With PBEsol, we obtain for diffusion of the pair of substitutional Zn and a vacancy on Ni sites along the Σ3 (112)[1-10] symmetric tilt grain boundary in CsCl-type NiAl (remark: not checked against measurements) an E_seg relative to the same defect in bulk NiAl (negative = bound) of -0.47 eV.